{"formula": "C on Si's site with added H near the interface of HfO2/SiO2 on Si0.75Ge0.25(001) strained to Si", "case": "3.1 Å into the Si₀.₇₅Ge₀.₂₅ from interface 1, its upper (001) face against SiO₂", "xc": "HISS", "remark": "one site in one model; shallow levels aren't counted", "equilibrium trap charge state with the Fermi level at E_v of Si₀.₇₅Ge₀.₂₅ [e]": 0.00, "thermodynamically stable charge state at E_F = E_CBM in Si₀.₇₅Ge₀.₂₅ [e]": -1}